First-principles data

Ba2PbTe3 (P-3m1, #164); HSE06; theoretical band gap: 2.30 eV